First-principles data

With r2SCAN+U+rVV10, we obtain for murdochite-type Ni6MnO8 (remark: the magnetic order is undecided) a maximum magnetic moment on an individual atom of 2.66 μ_B, a magnetisation μ_0M of 0.24 T and an energy of the lowest non-ferromagnetic order relative to the ferromagnetic state of -96 meV per magnetic atom. Calculations on a Hf dopant on a Bi site in Bi2MoO6 [#41] with the study of a defect in HSE06 (with r2SCAN's lattice and size correction) yield a deepest defect energy level above the VBM or below the CBM, whichever is closer (DFT-HSE06) of 0.34 eV and an E_C − E_D for Hf (HSE06) of 0.34 eV. With HSE06, we obtain for Y5Ir2O12 [C2/m] a theoretical smallest direct gap of 0.74 eV. Calculations on SrY2O4 [Pnma] with r2SCAN yield a self-trapped electron level depth of 0.98 eV, a stabilization energy due to electron self-trapping of 0.01 eV and an Y-site electron polaron level below the conduction band edge of 0.98 eV. With PBEsol, we obtain for Sc2BC2 [#139] a total magnetic moment per atom of 0.00 μB/atom. Calculations on LiCu2As2 [#12] with r2SCAN yield an atomic volume of 16.4 Å3/atom. Calculations on Be2GeSiAs4 [#82] with r2SCAN yield a bulk modulus B_0 of 80 GPa. With r2SCAN+rVV10, we obtain for NaLi2Bi [#225] an E_form of the lowest-energy stoichiometric antisite pair of 0.39 eV. Calculations on the Ba3SrTi4O12 (100) surface [#107] with r2SCAN yield an adsorption energy of atomic hydrogen on a surface anion of 0.62 eV. Calculations on the BaCdGeTe4 (110) surface [#40] with r2SCAN yield a valence band maximum below the vacuum level of 5.41 eV. With a search for hops corrected in HSE06 (with a learned potential, which alone relaxed some or all structures), we obtain for ilmenite-type zinc metagermanate [#148] a lowest barrier to long-range interstitial Cu migration with the HSE06 hybrid functional of 0.854 eV. Calculations on CdNi7Ge12O32 [#8] with r2SCAN+U yield a bulk modulus B_0 of 162 GPa.